trigonal Tl2MnCoBr6 [P-3m1], +2.25% isotropic strain within the (0001) plane by PBE -> density of states within about 0.2 eV of the Fermi level 0.685 states/eV per atom, largest spin moment on one atom 4.253 μB, energy relative to the unstrained cell 2.094 meV/atom, mean in-plane stress, positive in tension 0.495 GPa
rhombohedral RuNi [R-3m] by PBE -> density of states within about 0.2 eV of the Fermi level 1.317 states/eV per atom, mean Fermi velocity 3.645 10⁵ m/s
dhcp palladium by PBEsol -> density of states within about 0.2 eV of the Fermi level 2.159 states/eV per atom, mean Fermi velocity 2.385 10⁵ m/s
PtCuAl2 [P2/m] by LDA -> density of states within about 0.2 eV of the Fermi level 0.324 states/eV per atom, mean Fermi velocity 7.366 10⁵ m/s
fcc silver, +3% uniaxial strain parallel to [110] by PBEsol -> density of states within about 0.2 eV of the Fermi level 0.265 states/eV per atom, mean Fermi velocity 14.13 10⁵ m/s, uniaxial stress, positive in tension 1.161 GPa
orthorhombic Cu2Zn3O5 [Imm2] by PBEsol -> density of states within about 0.2 eV of the Fermi level 0.558 states/eV per atom, spin polarisation near the Fermi level -26.13 %, largest spin moment on one atom 0.354 μB
Ru2CoAl3 [P-3m1] by PBE -> density of states within about 0.2 eV of the Fermi level 0.695 states/eV per atom, Drude plasma energy (mean over directions) 5.397 eV, Drude plasma energy (in the basal plane) 5.451 eV, Drude plasma energy (along c) 5.286 eV, resistivity times mean free path, ρλ (mean over directions) 8.942 10⁻¹⁶ Ω m², resistivity times mean free path, ρλ (in the basal plane) 9.185 10⁻¹⁶ Ω m²
rhombohedral PtCu6 [R-3m], -3% equibiaxial strain in (0001), other strain components zero by PBEsol -> density of states within about 0.2 eV of the Fermi level 0.311 states/eV per atom, energy relative to the unstrained cell 34.52 meV/atom, mean in-plane stress, positive in tension -16.27 GPa
SbTaBi2I2 [P-6m2] by PBE+D3(BJ) -> density of states within about 0.2 eV of the Fermi level 0.666 states/eV per atom
hexagonal platinum silicide (PtSi) [P63mc] by r²SCAN -> density of states within about 0.2 eV of the Fermi level 0.309 states/eV per atom, energy relative to the Pnma structure 274.5 meV/atom
orthorhombic platinum monogermanide, -0.8% isotropic strain within the (001) plane by PBEsol -> density of states within about 0.2 eV of the Fermi level 0.255 states/eV per atom, energy relative to the unstrained cell 1.716 meV/atom, mean in-plane stress, positive in tension -1.918 GPa
orthorhombic ordered TiW0.5Mo0.5Si2 [Pmm2], +1.5% isotropic strain within the (001) plane by PBEsol -> density of states within about 0.2 eV of the Fermi level 0.421 states/eV per atom, energy relative to the unstrained cell 6.316 meV/atom, mean in-plane stress, positive in tension 4.829 GPa
trigonal TiPt2SeTe5 [P3m1] by PBE+D3(BJ) -> density of states within about 0.2 eV of the Fermi level 0.417 states/eV per atom, spin polarisation near the Fermi level 55.14 %, largest spin moment on one atom 0.401 μB
CoCu [Cmmm], at 20 GPa by LDA -> density of states within about 0.2 eV of the Fermi level 0.951 states/eV per atom, mean Fermi velocity 3.371 10⁵ m/s, spin polarisation near the Fermi level -66.45 %, largest spin moment on one atom 1.552 μB
CoAl2 [P-3m1] by PBEsol -> density of states within about 0.2 eV of the Fermi level 0.590 states/eV per atom, mean Fermi velocity 4.720 10⁵ m/s, spin polarisation near the Fermi level -5.02 %, shear modulus (Hill average) 64.37 GPa, Young's modulus (Hill average) 164.9 GPa, elastic constant C11 205.2 GPa
orthorhombic ordered Zr0.5Ti0.5Si [Pmn21], +1% equibiaxial strain in (001), other strain components zero by PBEsol -> density of states within about 0.2 eV of the Fermi level 0.292 states/eV per atom, energy relative to the unstrained cell 2.965 meV/atom, mean in-plane stress, positive in tension 3.539 GPa